Calculated properties

Crystal, Symmetry, Case, Method, Remark, Result
alpha-quartz silica, -, "H–Ge defect pair (Hᵢ–Ge_{Si}), μ_tot(q = 0) = 1 μB, μ_tot(q = -1) = 0 μB", r²SCAN, it has rearranged away from the named sites; one charge is never the lowest (negative U); such values missed their lab check, emission width at 0 K (electron capture at charge 0) 0.57 eV; emission width at 0 K (hole capture at charge -1) 0.56 eV
lone O atom on free-standing monolayer h-BN with a four-atom defect hole consisting of one N site and its three neighbouring sites, -, -, rev-vdW-DF2 on r2SCAN+rVV10 geometries, barely checked against measurements, "binding energy (at its deepest site, against the free atom, positive if bound) 5.11 eV"
non-crystalline Ga-Zn oxide of metal composition Ga:Zn = 5:1, -, "O atom (bonded to 3 Ga; to 2 Ga and 1 Zn without the defect; 3.83 Å from the defect) at an O vacancy holding one H (charge -1; as H on metal; the missing O was bonded to 2 Ga and 1 Zn; nearest metals Ga at 1.4 Å, Ga at 1.8 Å, Zn at 2.8 Å, Ga at 3.2 Å and Ga at 3.3 Å)", r²SCAN, "not checked against measurements; a learned potential made the glass; metals trap two of the electrons; without the cell's charged background, about 0.2 eV higher per unit of positive charge; with the core hole its sign may differ", initial-state O 1s binding-energy shift (relative to its element's mean in the defect-free film) -0.53 eV; initial-state O 1s binding-energy shift (relative to the same atom without the defect) -0.54 eV
Al₃O₃N glass, -, "reaction Al-O + H2 → Al-H + H-O of one molecule with one Al-O bond, one 1.74 Å bond picked for low TS energy and forming Al–O–Al angles of 117° and 126°, with 3 O and 1 N on the attacked Al and 3 Al on the leaving O", r2SCAN+rVV10, this method missed its lab check on reaction energies; a learned potential made the glass; other bonds change too; the search is unsure in glasses with a metal; the attacked bond doesn't fully break, "free energy of reaction (each gas at 1 bar, 25 °C) 1.63 eV; free energy of reaction (each gas at 1 bar, 400 °C) 2.14 eV; free energy of reaction (each gas at 1 bar, 900 °C) 2.84 eV"
reaction of [TaO(OH)₃(H₂O)₂] with C₆H₉N₃O₂ in water to give [TaO(C₆H₈N₃O₂)(OH)₂] and 3 H₂O, -, "ligand, in any protonation state: L-histidinate", r2SCAN-D4/SMD//B3LYP-D4 with no outer waters, "not checked against measurements, and ωB97M-V/SMD's mean absolute error on binding constants is 9.3 log units", log10 of the equilibrium constant at 25 °C 7.8
A-type lanthanum oxide, -, "C at the O position, μ_tot(q = -1) = 1 μB, μ_tot(q = -2) = 0 μB", HISS, "such barriers missed their lab check, and real ones can be far lower", classical capture barrier from the configuration-coordinate curves (electron capture at charge -1) 0.19 eV; Marcus capture barrier (electron capture at charge -1) 0.19 eV
rhombohedral barium titanate, -, "Rh at the Ti position, Δμi = 0 for all elements, relative to the elemental phases", HSE, a hybrid suits this metal reservoir poorly; not checked against measurements, formation energy with Fermi level in mid gap 7.33 eV; most stable charge with Fermi level in mid gap -1 e; formation energy with Fermi level at valence band top (charge +2) 6.16 eV; formation energy with Fermi level at valence band top (charge +1) 6.79 eV; formation energy with Fermi level at valence band top (charge 0) 7.97 eV; formation energy with Fermi level at valence band top (charge -1) 9.41 eV
bare (0001)-oriented β-Si₃N₄ surface, -, "F atom (bonded to N; one of 3 alike) of intact adsorbed NF3, at a coverage of 0.67/nm²", HSE06 ΔSCF on r2SCAN+rVV10 geometries, "not checked against measurements; the surface is metastable, as it has a lower form; at best metastable, as a reacted form is lower; less sure, as electrons probably drifted into a level that the hole pulls down", core-level F 1s binding-energy shift (relative to F bonded to N in gaseous NF3) -0.50 eV
gas-phase dissociation Zr(OMe)4(PH3)⁺ (in loosely held pieces) → Zr(OMe)4 + PH3⁺, -, -, ωB97M-V//ωB97X-D3(BJ), not checked against measurements, dissociation energy at 0 K 2.31 eV
surface reaction HCOOH_ads → COOH_ads + H_ads on Mo(110) with 1.7 × 10¹⁴ cm⁻² of preadsorbed (CH₃)₃CN, -, surface cell area 1.75 nm², harmonic transition-state theory on rev-vdW-DF2, this method missed its lab check on clean surfaces' barriers; any barrier to entering the layer is left out, "log10 of the reaction probability per collision from the gas (300 °C, if the layer doesn't block it) 0.0"
the first intermediate in the aqueous cleavage of the Si-N bond of Si(SiH3)2(NH2)-NHSiH3 (a cluster model of silicon-rich nitride) by HF with H3O⁺, -, "3 further explicit waters, etchant at 1 mol/L, its parts already together, associative path; at this point: adduct", ωB97M-V/SMD//B3LYP-D4, -, Si-N Wiberg bond order (bond to the leaving group) 0.76; intrinsic atomic orbital charge on the central Si 0.97 e; intrinsic atomic orbital charge on the leaving N -1.14 e; Si-F Wiberg bond order (new bond) 0.40
TaAl₃ (tantalum trialuminide), I4/mmm, "D022 structure, uniaxial tension along [100] at a constant hydrostatic pressure of 4 GPa, all other stress components relaxed, stress and strain measured from the hydrostatic state", RPBE, -, true tensile stress (at 1% tensile strain) 2.14 GPa; true tensile stress (at 2.5% tensile strain) 5.29 GPa; true tensile stress (at 5% tensile strain) 10.3 GPa; true tensile stress (at 7.5% tensile strain) 14.7 GPa; true tensile stress (at 10% tensile strain) 18.2 GPa; true tensile stress (at 12.5% tensile strain) 20.8 GPa